MgHgGeSe4 [C2] | DFT (PBE) | mean distance from Mg to its 4 nearest neighbours: 2.614 Å
MgZn₃Sn₂Si₂N₈ [C2, no. 5] | DFT (PBE) | mean distance from Mg to its 4 nearest neighbours: 2.103 Å | mean distance from Zn to its 4 nearest neighbours: 2.075 Å